Q: What does r2SCAN give for ScTiNb$_{2}$C$_{3}$N [P4/nmm, #129]?
A: The modulus of rigidity is 202 GPa and the Young's modulus (Y) is 485 GPa.